Computed values

Li2V(PO4)F2 [Pna21, no. 33] by r2SCAN+U → volume 10.4 Å³ per atom
Be3Al2C3 [C2/c], no spin by r2SCAN+rVV10 → formation energy -0.17 eV per atom
Ba4Bi2Te [I-42d], (310) surface by r²SCAN → surface energy 0.53 J/m²
Cu9Mg8Fe3Sb4O27 [Cm, no. 8] by r2SCAN+U → shear modulus 51 GPa, Young's modulus 135 GPa
Mo2Mn2ZnAl2B2 [Cmmm, no. 65] by r²SCAN → net magnetic moment 0.00 μB per atom
CdSnGe2Te4 [P4/mmm, no. 123] by r2SCAN+rVV10 → net magnetic moment 0.00 μB per atom
CaBe2As2 [P-3m1, no. 164] by r²SCAN → net magnetic moment 0.00 μB per atom
YReNSeF2 [P-1, no. 2] by r2SCAN+rVV10 → density 6.84 g/cm³, energy above competing phases 94 meV/atom
K2TlBi2F10 [P4/m, no. 83], start: HSE06 by derived from G₀W₀@HSE06 → widening of HSE06's gap by G0W0 2.18 eV
(112) Co2RuBe3 surface [C2/m, no. 12] by r²SCAN → surface energy 2.57 J/m²
NiCo3S4 [P-3m1, no. 164] by r2SCAN+rVV10 → volume 14.0 Å³ per atom
Pr8Ru4O19 [P-4, no. 81] by HSE06 (remark: 4f levels left out) → computed least direct gap 1.62 eV
MgHf2TaN5 [Cm], no spin by r²SCAN → volume 12.8 Å³ per atom
CuMnVSe4 [I222] by r2SCAN+rVV10 → computed least direct gap 0.79 eV
Ca3HfO5 [C2/m, no. 12] by r²SCAN → volume 14.6 Å³ per atom
Ba3P2F4 [C2221, no. 20] by r²SCAN → net magnetic moment 0.00 μB per atom
CuZrO3 [P-1] by r²SCAN → largest atomic moment 0.64 μB, magnetisation 0.00 T, lead of parallel spins over the best other order -48 meV per magnetic atom
K3CoSn4 [Pmmn, no. 59], double counting: fixed, bands: pbesol, kelvin: 600 by PBEsol+DMFT at 600 K with a fixed double counting, paramagnetic → paramagnet's gap by DMFT 0.0 eV, paramagnet's largest lasting local moment along one axis by DMFT 1.89 μB, largest instantaneous local moment along one axis by DMFT 1.97 μB
cesium iodate (CsIO3) [P21/m, no. 11], (001) facet, different surface termination by r²SCAN → surface energy 0.14 J/m²
ZrOS [Pnma] by r²SCAN → bulk modulus 105 GPa
(21-30) GdBrF surface [P63mc, no. 186] by r2SCAN+rVV10 → ionization potential 3.45 eV
stoiberite (Cu5V2O10) by r2SCAN+U → net magnetic moment 0.00 μB per atom
K4FeTe3 [Pnma, no. 62] by r²SCAN → largest atomic moment 3.32 μB, magnetisation 0.00 T, lead of parallel spins over the best other order -5 meV per magnetic atom
Ca3CuFe2O7 [Pmc21, no. 26] by r2SCAN+U → density 4.34 g/cm³, energy above competing phases 57 meV/atom